Simulation summary

crystal	space group	functional	formation energy [eV/atom]
CdSnSSe	Pmm2	DFT-PBE	-0.4